Computed values

Mo(C2H5) adsorbed on Mo(110) | rev-vdW-DF2 | total net Bader charge summed over the adsorbate atoms: -0.16 e | work function change upon adsorption at one adsorbate per 1.12 nm²: -0.73 eV | highest unscaled harmonic adsorbate frequency ω<sub>max</sub>: 3014 cm-1
an adlayer of atomic C on Si-terminated hexagonal MoSi2(10-11), 1.07 nm² cell | rev-vdW-DF2 | Φ at 0.9 adsorbates per nm²: 4.88 eV | average net Bader charge on each adsorbate at 0.9 nm^-2: -2.34 e
ZrN in Fm-3m, slip by 1/2[1-10] on (111) | RPBE on r²SCAN geometries (remark: not checked against measurements) | unstable stacking fault energy γ<sub>usf</sub> with in-plane relaxation also allowed: 1383 mJ/m²
decomposition of CH<sub>3</sub>OH* to CH<sub>2</sub>OH* + H* on the (0001) surface of ruthenium precovered with ethylbenzene at 1.3 molecules per square nanometer, 1.59 nm² cell, PhEt: ethylbenzene | rev-vdW-DF2 (remark: not checked against measurements) | Δ<sub>r</sub>E for separately adsorbed species: -0.29 eV
isolated neutral Y–Zr atom pair, lowest-lying state found, measured from the free-atom dissociation limit | scalar-relativistic MP2 (remark: not checked against measurements) | interatomic potential at 1.8 Å: 3.367 eV | interatomic potential at 2 Å: -0.515 eV | interatomic potential at 2.2 Å: -1.547 eV | interatomic potential at 2.4 Å: -0.984 eV
GaV<sub>2</sub>C in P6<sub>3</sub>/mmc, single-crystalline, (11-20) top surface, in-plane current with I ⟂ [1-100], specularity parameter p = 0 at all surfaces | r²SCAN + a Boltzmann size-effect model (remark: not checked against measurements; its bulk resistivity comes from a calculation that missed its lab check) | resistivity of a 5 nm wide square wire at 295 K: 82.8 μΩ-cm | resistivity of a 10 nm wide square wire at 295 K: 62.5 μΩ-cm | resistivity of a 20 nm wide square wire at 295 K: 52.0 μΩ-cm
Al<sub>2</sub>Cu in I4/mcm, Cl hopping between interstitial positions | r2SCAN meta-GGA (remark: not checked against measurements) | classical energy barrier to three-dimensional migration (no ZPE): 2.05 eV | 3D migration energy barrier E<sub>m</sub> with zero-point correction: 2.03 eV
B-Ta<sub>2</sub>O<sub>5</sub>, interstitial Fe atom (Fe<sub>i</sub>) | r2SCAN meta-GGA | minimum Fe–O interatomic distance in charge state +5: 1.79 Å | minimum Fe–O interatomic distance in charge state +3: 1.90 Å | minimum Fe–O interatomic distance in charge state +2: 1.93 Å | minimum Fe–O interatomic distance in charge state +1: 1.96 Å | minimum Fe–O interatomic distance in charge state 0: 1.97 Å
β-Ca, r2SCAN-optimized geometry | r²SCAN + Boltzmann transport with a constant relaxation time (remark: this method missed its lab check on Hall coefficients for a constant mean free path; the lattice has imaginary phonons at 295 K in one or more functionals) | ordinary Hall effect (OHE) coefficient at 295 K (weak field, negative for electrons): -0.649 ×10⁻¹⁰ m³/C
F substituting for O in a TiN(001)/monoclinic HfO<sub>2</sub>(010)/TiN(001) stack, 2.1 angstrom from the electrode's outer atomic plane at interface no. 1, bonding partners 3 Hf and 1 Ti, 9.4×10¹³ per square centimetre | r2SCAN meta-GGA (remark: one site in one model; includes another atom's leaving its site) | defect-to-electrode electron transfer (Bader charge analysis): 0.52 | d(F–Hf), shortest bond of the F atom: 2.1 Å | Bader charge of the F atom: -0.79 e
(111)-oriented CoSi<sub>2</sub> with a bare surface ending in the atomic planes Si, Co, Si, surface Co atom (bonded to 7 Si, and to N of the adsorbate; 0.2 Å below the adsorbate-free surface's top heavy atom) beside intact adsorbed N2, surface coverage 0.91 nm⁻² | r²SCAN+rVV10 | smallest bond length d(Co–Si): 2.32 Å | longest Co–Si bond length: 2.60 Å | Co(surface)-N(adsorbate) bond distance: 1.81 Å
GaN, interstitial Ni atom (Ni<sub>i</sub>), charge +1, spin 1/2, about Cs symmetry, nucleus: Ga with 4 N at 1.89 to 2.05 Å and 1 Ni at 2.42 Å, 2.42 Å from the atom with the most spin | r²SCAN on HSE06 geometries (remark: the isotropic part lacks core polarization; in a test radical the isotropic part was over 25% off the all-electron value) | A<sub>iso</sub>(⁶⁹Ga): -18.4 MHz | ⁶⁹Ga anisotropic hyperfine parameter b (A∥ = a + 2b): -0.69 MHz
ZnGaInO<sub>4</sub> in P2/m, Hf–vacancy defect pair (Hf<sub>In</sub>–V<sub>O</sub>), ordered-cation model, In site coordinated by 6 O at 2.19 Å on average and O site by 3 In and 1 Zn at 2.12 Å on average, total magnetization 1 μB (q = +2) and 0 μB (q = +1), q = +2 in a metastable geometry | r2SCAN meta-GGA (remark: one charge is never the lowest (negative U); the pair isn't bound at some charges; such values missed their lab check) | E<sub>rel</sub> (q = +2, from the q = +1 geometry): 1.12 eV
a-In–Ga–Zn–O with cation ratio In:Ga:Zn = 2:1:2, O atom (bonded to 2 In and 2 Ga at 1.89 to 2.27 Å), undefected host, quenched structure no. 4 | LAK on r²SCAN geometries (remark: such values missed their lab check; a learned potential made the glass) | electric quadrupole coupling constant C_Q of the O-17 nucleus: -2.49 MHz
Si(100)-(2×1), with one OH and one H on each dimer, and every OH on the same side of the row, after replacing 1.7 OH per nm² by F, reaction OH(surface) + 1/2 F2(g) → F(surface) + 1/2 O2(g) + 1/2 H2(g), 1.18 nm² cell | rev-vdW-DF2//r²SCAN+rVV10 (remark: r2SCAN+rVV10 missed its lab check on metals) | average reaction energy from zero to this coverage: -0.62 eV
amorphous Al<sub>2</sub>O<sub>3</sub> surface with an OH density of 7.2 nm⁻², Mo(CO)6 adsorbed on a full inhibitor layer of methanesulfonic acid (bound by MeSO3H + OH* → CH3SO3* + H2O; 3.6 per nm²), slab cell with a surface area of 1.11 nm² | rev-vdW-DF2//r²SCAN+rVV10 (remark: not checked against measurements; one patch of a glass that a learned potential made; the slab has a lower form) | energy of molecular adsorption, with negative values meaning bound: -0.32 eV
the third transition state in the aqueous cleavage of the Si-O bond of Si(NH2)2(OH)-OSiH3 (a cluster model of silicon oxynitride) by acid hydrolysis with H3O⁺, 3 further explicit waters, etchant at 1 mol/L, associative path; at this point: 2 H transfers | ωB97M-V/SMD//B3LYP-D4 | Wiberg bond index of the Si–O bond to the leaving group: 0.66 | IAO charge on the central Si atom: 1.83 e | IAO-derived partial atomic charge on the O being displaced: -1.02 e
the reaction AlH(CH3)2* → Al(CH3)2* + H* on Al-terminated γ-TiAl(110) | harmonic transition-state theory on r²SCAN+rVV10//rev-vdW-DF2 (remark: the same calculation in rev-vdW-DF2 missed its lab check on barriers; the slab's lower magnetic state isn't used; further bonds break past the saddle) | base-10 logarithm of the forward reaction rate constant in s⁻¹ at 200 °C: 13.0 | base-10 logarithm of the forward reaction rate constant in s⁻¹ at 300 °C: 13.1 | base-10 logarithm of the forward reaction rate constant in s⁻¹ at 400 °C: 13.1 | log10 of the reverse reaction rate per site in s⁻¹ at unit coverages and 300 °C: 10.6 | common logarithm of the reaction probability per molecule striking the surface from the gas at 300 °C: 0.0
gaseous SeO2Cl2, name: dichlorodioxoselenium | ωB97M-V//ωB97X-D3(BJ) (remark: not checked against measurements) | vertical ionisation energy (VIE): 12.11 eV | adiabatic ionisation energy: 11.43 eV | electron affinity (vertical): 2.02 eV | anion vertical electron detachment energy (VEDE): 4.91 eV
an isolated pair of neutral Ga and Nb atoms, lowest electronic state found, relative to the separate atoms | scalar-relativistic Hartree-Fock (remark: not checked against measurements) | interatomic potential at 1.3 Å: 42.95 eV | interatomic potential at 1.4 Å: 29.32 eV | interatomic potential at 1.5 Å: 20.23 eV | interatomic potential at 1.6 Å: 13.87 eV | interatomic potential at 1.8 Å: 6.085 eV | interatomic potential at 2 Å: 2.255 eV
amorphous oxide of In and Zn in the atomic ratio 2:1, In atom (bonded to 5 O; 3.60 Å from the defect) at an O vacancy (charge 0; the missing O was bonded to 3 In; nearest metals In at 1.6 Å, In at 2.0 Å, In at 2.3 Å, In at 3.6 Å and In at 3.6 Å) | r2SCAN meta-GGA (remark: such values missed their lab check, which had only other elements; a learned potential made the glass; it may ionize in a larger cell; the sign means little, as η is near 1) | indium-115 quadrupolar coupling C_Q: 178 MHz | quadrupolar asymmetry parameter η<sub>Q</sub>: 0.95
NiSi in Pnma, (201)-oriented surface, outer planes as cut: Ni/Si/Ni/Ni at depths of 0.0/0.2/0.3/1.1 Å, axes: 5.2 × 3.4 × 5.6 Å | optB88-vdW//rev-vdW-DF2 (remark: not checked against measurements) | work function: 4.9 eV [lab value: NiSi (Pnma): work function = 4.82 eV]
H-covered InP(001)-2×2, reaction Zn(CH3)2(g) + H* → ZnCH3* + CH4(g) (exchange with a surface group; the molecule's C atom bonds to the surface group's H atom, and the rest of the molecule stays on the surface) at a surface P atom, 1 H/dimer, cell area 1.39 nm² | rev-vdW-DF2//r²SCAN+rVV10 (remark: not checked against measurements) | energy barrier measured from the adsorbed state: 1.04 eV | E<sub>TS</sub> relative to separated reactants: 0.58 eV | backward barrier from the adsorbed products: 1.85 eV | energetic span δE, max(E<sub>j</sub> − E<sub>i</sub>) with state j after state i, desorption included: 1.04 eV
gas-phase reaction SeBr2 → SeBr + Br | a collision-limit estimate on ωB97M(2)//PBE0-D3(BJ) (remark: not checked against measurements) | upper-bound log10 k(p→∞) at 200 °C, with k in s⁻¹: -5.8 | upper-bound log10 k(p→∞) at 300 °C, with k in s⁻¹: -2.0 | upper-bound log10 k(p→∞) at 400 °C, with k in s⁻¹: 0.6